Q: What does r²SCAN+rVV10 give for gold on the aluminum site in aluminum antimonide AlSb?
A: The shortest Au–Sb separation, defect charge 0 is 2.65 Å, the off-centre displacement of the Au atom at charge 0 is 0.12 Å, the shortest Au–Sb separation, defect charge -1 is 2.64 Å, the off-centre displacement of the Au atom at charge -1 is 0.07 Å, the shortest Au–Sb separation, defect charge -2 is 2.64 Å and the off-centre displacement of the Au atom at charge -2 is 0.03 Å.